With r2SCAN+rVV10, we obtain for initially bare Ag(111), after adsorbing 3.5 F per nm² (0.86 nm² cell) a no. of broken back bonds (whole cell) of 0.

Calculations on the band of the O-H stretch of weakly hydrogen-bonded OH bonded to Ga and In (one mode per cell) at the reacting site after the step O-H* + O-SiMe2(NMe2)* → (O)2SiMe2* + HNMe2 (earlier: SiMe2(NMe2)2 binds at O-H and loses NMe2 as HNMe2) on a-InGaZnO$_4$ with 6.9 surface OH sites per nm² (simulation cell of 1.2 nm²) with r2SCAN+rVV10 (remark: such values missed their lab check in r2SCAN+rVV10; one small patch, and a learned potential made the glass; the product may have lower forms) yield a harmonic wavenumber of 3690 1/cm and a vibrational wavenumber in the harmonic approximation with hydrogen exchanged for deuterium of 2686 1/cm.

With rev-vdW-DF2, we obtain for splitting of Rh(CH$_2$CHCH$_2$)(CO)$_2$* into Rh(CO)$_2$* and CH$_2$CHCH$_2$* on the (111) face of rhodium with preadsorbed oxygen at 7.9 × 10¹⁴ cm⁻² (A = 1.01 nm²) (remark: this method missed its lab check on clean surfaces' barriers; the layer rearranges into a higher form than its reference, and a lower one may exist; the search may have missed a lower arrangement of the layer; DFT didn't follow the whole path) an E$_{TS}$ − E$_{IS}$, with the adsorbed reactant as initial state of 1.80 eV, a transition-state energy referenced to the vapor-phase reactant of -0.26 eV and a transition-state destabilization relative to the clean surface, both energies referenced to the gas (positive = less stable) of 2.48 eV.

With rev-vdW-DF2//r2SCAN+rVV10, we obtain for the reaction 1/2 N2(g) → N(surface) on N-covered Ir(100) at a coverage of 6.8 N atoms/nm², starting from the clean surface (cell area 1.18 nm²) (remark: r2SCAN+rVV10 missed its lab check) a mean reaction energy between zero coverage and this coverage of -0.19 eV and a mean ΔE$_{rxn}$ from 3.4 nm⁻² up to this coverage of -0.11 eV.

Calculations on the dissociation of adsorbed SiH$_3$N(CH$_3$)$_2$ into adsorbed SiH$_2$N(CH$_3$)$_2$ and H on the Si-terminated C54-TiSi$_2$(111) surface precovered with 8.8 CH$_3$/nm² (A = 1.36 nm²) with harmonic transition-state theory on r2SCAN+rVV10//rev-vdW-DF2 (remark: the same calculation in rev-vdW-DF2 missed its lab check on clean surfaces' barriers; the surface itself rearranges; an adsorbed state may be short-lived; it may split as it lands; the barrier may be far too high, as the path may not begin at the reactant's lowest pose; the layer rearranges into a higher form than its reference, and a lower one may exist; may include a further rebuilding of the surface; may be too fast, as any rise to the separated fragments isn't counted) yield a base-10 logarithm of the forward reaction rate constant in s⁻¹ at 200 °C of 0.9, a base-10 logarithm of the forward reaction rate constant in s⁻¹ at 300 °C of 2.6 and a base-10 logarithm of the forward reaction rate constant in s⁻¹ at 400 °C of 3.9.

With DFT-HSE06, we obtain for a defect pair of a Si-for-B substitution and a Mg-for-B substitution in hexagonal BN (at the measured lattice, charge +1, spin 1/2, about C1 symmetry, nucleus: Si with 4 N at 1.63 to 1.99 Å, part of the defect, 4.05 Å from the atom with the most spin) (remark: the isotropic part lacks core polarization) a smallest-magnitude principal value of the ²⁹Si hyperfine tensor of -6.94 MHz, a ²⁹Si A-tensor principal component of second-largest magnitude of -7.21 MHz and a largest-magnitude principal value of the ²⁹Si hyperfine tensor of -14.2 MHz.

Calculations on a single Si adatom on monolayer WSe2 with transition-state theory on r2SCAN+rVV10 (remark: this method missed its lab check on barriers; assumes that the spin changes freely along the path) yield an adatom hop rate per path along the easy diffusion direction at 25 °C of 310000 s⁻¹, an adatom hop rate per path along the easy diffusion direction at 100 °C of 6.1e+06 s⁻¹, an adatom hop rate per path along the easy diffusion direction at 250 °C of 1.8e+08 s⁻¹ and an adatom hop rate per path along the easy diffusion direction at 400 °C of 1.2e+09 s⁻¹.

Calculations on the reaction MoH2Cp2* → MoH2(cyclo[CCHCHCHCH])(Cp)* + H* on Mo/Si-terminated tetragonal MoSi2(110) with harmonic transition-state theory on r2SCAN+rVV10//rev-vdW-DF2 (remark: the same calculation in rev-vdW-DF2 missed its lab check on barriers) yield a base-10 logarithm of the forward reaction rate constant in s⁻¹ at 200 °C of 8.7, a base-10 logarithm of the forward reaction rate constant in s⁻¹ at 300 °C of 9.4, a base-10 logarithm of the forward reaction rate constant in s⁻¹ at 400 °C of 9.9 and a log10 of the reactive sticking coefficient at 300 °C of 0.0.

Calculations on Rh in place of one Mo atom 4.0 Å below the stepped Mo(321) surface with rev-vdW-DF2 yield a Δz of Rh from the topmost clean-surface atoms (positive outward) of -3.97 Å, a Rh offset from the lattice site of 0.05 Å, a minimum Rh–Mo interatomic distance of 2.71 Å, a net Bader charge of Rh of -0.86 e and a maximum host-atom displacement Δr$_{max}$ of 0.07 Å.

With DFT-HSE06, we obtain for an O-for-As substitution in GaAs (spin magnetic moments of 0 and 1 μB in charge states +1 and 0, respectively) (remark: one charge is never the lowest (negative U); such values missed their lab check) a reorganization energy in charge state +1, from the optimized geometry of charge state 0 of 0.45 eV, a dimensionless Huang–Rhys coupling constant S for the defect relaxing in charge state +1 from its charge 0 geometry of 33, an effective phonon energy ħΩ in charge state +1, along the +1/0 configuration coordinate of 13 meV, a reorganization energy in charge state 0, from the optimized geometry of charge state +1 of 0.30 eV, a dimensionless Huang–Rhys coupling constant S for the defect relaxing in charge state 0 from its charge +1 geometry of 22 and an effective phonon energy ħΩ in charge state 0, along the +1/0 configuration coordinate of 13 meV.

Calculations on gaseous TiCl3(NH3) (name: amminetrichlorotitanium) with binary-encounter-Bethe (BEB) theory on G0W0 levels//ωB97X-D3(BJ) (remark: not checked against measurements) yield a Maxwellian EII rate coefficient at kT_e = 2 eV of 4.4e-16 m³/s, a Maxwellian EII rate coefficient at kT_e = 3 eV of 3.8e-15 m³/s, a Maxwellian EII rate coefficient at kT_e = 5 eV of 2.5e-14 m³/s and a Maxwellian EII rate coefficient at kT_e = 10 eV of 1.3e-13 m³/s.

With collision-limit rate theory on CCSD(T)//ωB97X-D3(BJ), we obtain for the gas-phase ligand-exchange reaction AlHF$_2$ + BH$_3$ → AlH$_2$F + BH$_2$F (remark: not checked against measurements; no saddle was found, and the real rate may be far lower; the pair may be trapped as a complex) an upper-bound log₁₀[k$_∞$(100 °C)/(cm³ molec⁻¹ s⁻¹)] of -14.5, an upper-bound log₁₀[k$_∞$(200 °C)/(cm³ molec⁻¹ s⁻¹)] of -13.3, an upper-bound log₁₀[k$_∞$(300 °C)/(cm³ molec⁻¹ s⁻¹)] of -12.4 and an upper-bound log₁₀[k$_∞$(400 °C)/(cm³ molec⁻¹ s⁻¹)] of -11.9.

Calculations on the surface step H$_2$* + Cl* → HCl* + H* on the mixed Al/Sc-terminated Al$_3$Sc(111) surface carrying 8.6 preadsorbed Cl per nm² (A = 1.16 nm²) with r2SCAN+rVV10//rev-vdW-DF2 (remark: not checked against measurements) yield an energy of reaction with all species adsorbed separately of 0.88 eV.

With rev-vdW-DF2//r2SCAN+rVV10, we obtain for RuCp2 adsorbed on bare Si(111), with adatoms and rest atoms (2×2) (molecular adsorbate, areal density 0.65 nm⁻²) (remark: the same calculation in r2SCAN+rVV10 missed its lab check; partly dissociated, with a bond stretched by over 18%) an adsorption energy, negative when adsorption is favourable of -1.95 eV.

Calculations on a Ga atom (bonded to 6 O; to 5 O without the defect; 2.31 Å from the defect) at interstitial H (charge +1; as a hydroxyl; nearest metals Ga at 2.3 Å, Zn at 2.3 Å, Ga at 2.6 Å, Ga at 2.7 Å and Ga at 2.8 Å) in amorphous Ga-Zn-O with Ga:Zn = 5:1 with LAK on r2SCAN geometries (remark: such values missed their lab check; a learned potential made the glass; includes a lasting rearrangement of the glass) yield a gallium-71 quadrupolar coupling C_Q of 17.0 MHz.

With DFT-r2SCAN, we obtain for Zr segregant at the N-terminated Rh(111)/TiN(111) coincidence interface (Γ = 1/1.00 atoms/nm², 16:13 interface supercell, twisted by 13.9°, TiN lattice strained -0.4% and -0.4%) (remark: this method missed its lab check; an idealized interface, with no sites tried inside the TiN; the host has moments that may be an artifact) a solute-induced change in the work of separation per solute atom in the Rice-Wang model, solute on the Rh side after fracture (negative = embrittling) of 1.30 eV and a Δ(2γ_int), solute on the Rh fracture surface of 0.21 J m⁻².

Calculations on Si–N bond cleavage by H$_3$PO$_4$ together with H$_3$O⁺ in the silicon nitride cluster model Si(NH$_2$)$_2$F-N(SiH$_3$)$_2$ in aqueous solution (3 additional explicit water molecules, 1 M preassociated etchant, associative pathway) with r2SCAN-D4/SMD//B3LYP-D4 (remark: this method missed its lab check; the change with temperature is unreliable; probably overstates the barrier, as another protonated group would leave first; ωB97M-V's Si-N barriers are far below those from measured etch rates) yield a log10 of the per-bond transition state theory rate in s⁻¹ at 80 °C with 1 M preformed etchant complex of 9.8 and a log10 of the per-bond transition state theory rate in s⁻¹ at 160 °C with 1 M preformed etchant complex of 9.5.

With PBE0-D3(BJ) on r2SCAN+rVV10 geometries, we obtain for the reaction Ca-O + NH3 → Ca-NH2 + H-O of one molecule with one Ca-O bond in amorphous-phase CaMgSi$_2$O$_6$ (lowest value found among bonds of this type) (remark: barely checked against measurements; a learned potential made the glass; probably about 0.2 eV too low, to judge by coupled cluster on molecules; the search is unsure in glasses with a metal; the attacked bond doesn't fully break) an energy of the activated complex relative to the free gas and the bare glass of 0.57 eV.

With r2SCAN on r2SCAN+rVV10 geometries, we obtain for a surface Hf atom (bonded to 6 O, and to N of the adsorbate; 1.8 Å below the adsorbate-free surface's top heavy atom) beside the adsorbed product of the step O-H* + O-Sn(NMe2)3* → (O)2Sn(NMe2)2* + HNMe2 (earlier: Sn(NMe2)4 binds at O-H and loses NMe2 as HNMe2) on hydroxylated monoclinic HfO2(-111), with 2.3 terminal OH and 2.3 bridging OH per nm² (coverage 0.76 per nm²) (remark: the product may have lower forms) a Bader charge on Hf in the ground state of 2.65 e and a Bader charge on core-ionised Hf, counting the hole's positive charge of 2.77 e.

Calculations on the reaction Mo(C6H6)2* → Mo(cyclo[CCHCHCHCHCH])(C6H6)* + H* on Si-terminated Mo5Si3(110) with optB88-vdW//rev-vdW-DF2 (remark: this method puts whole depositions too far uphill) yield an energy of reaction with all species adsorbed separately of -1.93 eV.

Calculations on a P-for-N substitution in beta-Si$_3$N$_4$ [P6$_3$/m, #176] (Wyckoff 6h N site, charge state -2, off-centre P) with DFT-PBEsol (remark: its small supercell probably lowers the symmetry) yield a distance r(P–Si) to the 2 nearest Si atoms adjacent to P or to its site before relaxation of 2.13 Å, a P–Si stretching force constant for the 2 nearest Si atoms among the neighbors of P and of its initial site of 14.2 eV/Å², a distance r(P–Si) to the 3rd nearest of the Si atoms adjacent to P or to its site before relaxation of 2.17 Å and a stretching constant k(P–Si) for the 3rd nearest Si among atoms neighboring P or its starting site of 11.1 eV/Å².

With DFT-HSE06, we obtain for a C-for-O substitution in hexagonal La$_2$O$_3$ (total magnetization (μB): 1 for q = +5, 0 for q = +4, metastable minimum for q = +5) (remark: it has rearranged away from the named sites; one charge is never the lowest (negative U); an unsure charge correction; from an extrapolated curve; such barriers missed their lab check, and real ones can be far lower) a classical barrier to electron trapping by the defect in charge state +5, from configuration-coordinate curves of 1.41 eV and a Marcus-theory energy barrier to electron capture, initial charge +5 of 1.77 eV.

With r2SCAN + transition-state theory with a kT/h prefactor, we obtain for a threefold-coordinated Si atom with one dangling bond and three Si neighbours, near the interface between HfSiO$_4$ and Si(001) (0.5 Å into the Si from interface 2, the lower (001) face of Si against HfSiO4, total charge 0, reaction: Si-F + H2O → Si-OH + HF) (remark: one path at one site in one model; an end point may not be fully relaxed; not checked against measurements) a base-10 logarithm of the zero-point-corrected forward rate in s⁻¹ at 125 °C of 5.9, a base-10 logarithm of the zero-point-corrected forward rate in s⁻¹ at 400 °C of 9.0, a log10 k$_r$ (s⁻¹, ZPE-corrected, T = 125 °C) of 5.1 and a log10 k$_r$ (s⁻¹, ZPE-corrected, T = 400 °C) of 8.6.

Calculations on a Pt monomer at a close-packed step on Nb(110) with r2SCAN+rVV10 (remark: this method missed its lab check on metal adatoms; the slab's magnetism may be an artefact) yield a step-foot adsorption energy, E$_{ads}$ = E(slab+atom) − E(slab) − E(atom) of -7.610 eV.